Computed values

SnAl4Y (space group F-43m) / r2SCAN meta-GGA / volume 20 Å³ per atom
Mg3Rh3Sb (space group R-3m) / r2SCAN meta-GGA / reflectance (450 nm) 54 % / reflectance (550 nm) 61 % / reflectance (633 nm) 57 % / reflectance (650 nm) 56 %
Mg4Ba3Ge4 (space group Immm) / r2SCAN meta-GGA / interband ε2 (3 eV) 20 / interband ε2 (5 eV) 6.0
CrNiCuO4 (space group Imma) / r²SCAN+U / elastic constant (C44) 73.5 GPa / elastic constant (C55) 76.1 GPa / elastic constant (C66) 40.1 GPa
GaFe5Zr2B2 (space group P4/mbm) / r2SCAN meta-GGA / formation energy -0.3 eV per atom
popovite (Cu5O10As2) / HSE06 hybrid DFT / calculated band gap 3.1 eV
PbSrLi2Br6 (space group R3) / r²SCAN shifted to the HSE06 gap+SOC / refractive index at long wavelengths 1.96 / electronic permittivity 3.85 / refractive index at 589 nm 2.04 / birefringence at long wavelengths 0.044 / birefringence at 589 nm 0.053 / Abbe number 17
Bi2O6Se (space group Ccce) / r2SCAN meta-GGA / field gradient Vzz (Bi) 9.89 ×10²¹ V/m² / field gradient's asymmetry (Bi) 0.70 / quadrupole coupling size (Bi) 101 MHz / highest NQR line (Bi) 16.1 MHz / field gradient Vzz (Se) -2.18 ×10²¹ V/m² / field gradient's asymmetry (Se) 0.05
Pt3Ru3V2 (space group Pmmm) / r2SCAN meta-GGA / bulk modulus 296 GPa
CrNa2RbH6 (space group Pnnm) / r2SCAN meta-GGA / volume 13 Å³ per atom
PtNi6Sb (space group Fm-3m) / r2SCAN meta-GGA / elastic constant (C11) 275 GPa / elastic constant (C12) 156 GPa / elastic constant (C44) 103 GPa
VRaCsSe4 (space group P2_1/m) / r²SCAN+rVV10 / formation energy -1.5 eV per atom